formula & space group & method & remark & ΔE relative to the Pna21 configuration [meV per atom] \\
\hline
CsAlSiO4 & Pnc2 & HSE06 hybrid DFT & doubtful: it includes the strain energy of another functional's geometry & 98.32 \\